{"formula": "InGaAs2", "sg": "Pmm2", "xc": "GW (G0W0 from HSE06)", "calculated maximum gap around the Fermi energy [eV]": 0.813, "calculated energy of the lowest unoccupied state relative to the highest occupied state [eV]": 0.813, "measured": "Ga0.5In0.5As (alloy, F-43m): band gap = 0.72 eV (polycrystal, 300 K, direct, n = 5e16 to 2.5e18 cm-3, photoconductivity)"}
{"formula": "In5Ga3Te2Se6", "sg": "P3m1", "case": "neutral Ga-on-In antisite (site 5 of 5), 48-atom cell", "xc": "HSE06+D3(BJ)", "calculated maximum gap around the Fermi energy [eV]": 0.722, "calculated energy of the lowest unoccupied state relative to the highest occupied state [eV]": 0.722}